Rb6Li2Ag4Bi3Sb (space group Cm)
functional: PBEsol
remark: doubtful: the cell and its end members may not have kept one structure
energy relative to the composition-weighted average of Rb3LiAg2Bi2 and Rb3LiAg2Sb2 in their Pm forms: -0.432 meV per atom